First-principles data

Rb2AgNbSe4 (rubidium silver niobium selenide) in Fddd by r²SCAN+rVV10 => energy above the hull (EAH) 0.0 meV/atom, atomisation energy per atom 3.88 eV/atom, ρ 4.52 g/cc
Be2GeO4 in R-3 by r2SCAN => Ge 4s orbital occupancy per atom 0.6, DOS-weighted average of E − E_VBM over occupied Ge 4s states -7.42 eV, Ge 4p orbital occupancy per atom 1.0, DOS-weighted average of E − E_VBM over occupied Ge 4p states -4.35 eV, O 2p orbital occupancy per atom 5.0, DOS-weighted average of E − E_VBM over occupied O 2p states -2.87 eV
CsNp3O9 in P-1 by r²SCAN+U => calculated band gap 1.4 eV
CaMo6Te6 in P-6 by r²SCAN+rVV10 => orbital-resolved DOS at EF for Ca 3d (eV⁻¹ per Ca atom) 0.11, orbital-resolved DOS at EF for Mo 4d (eV⁻¹ per Mo atom) 0.23, orbital-resolved DOS at EF for Te 5s (eV⁻¹ per Te atom) 0.002, orbital-resolved DOS at EF for Te 5p (eV⁻¹ per Te atom) 0.049
PdTi2S4 in Fd-3m by r2SCAN => ε2^inter(3 eV) 5.5, ε2^inter(5 eV) 5.3
C6H3Br3N2 in Pca21 by r²SCAN+rVV10 => conduction-band density-of-states effective mass 4.1 m0, effective density of states in the conduction band at 300 K 2.1e+20 cm^-3, energy of the next conduction band above the lowest one 0.00 eV, mh 16 m0, density-of-states mass md* for holes 11 m0, valence band effective density of states Nv at 300 K 9.5e+20 cm^-3
LiMnTeO6 in P312 by r2SCAN => Curie point Tc 355 K, TMF 444 K, θCW 444 K, spin-wave bandwidth 168 meV
Ag3GeTe4 in I-42m by r²SCAN+rVV10 => plasma energy ħω_p 2.68 eV, r.m.s. Fermi speed 3.77 ×10⁵ m/s, product of resistivity and mean free path 28.2 ×10⁻¹⁶ Ω m², lowest free-carrier plasma energy 2.63 eV, largest intraband plasma frequency 2.71 eV, resistivity–mean free path product along the best axis 26.8 ×10⁻¹⁶ Ω m²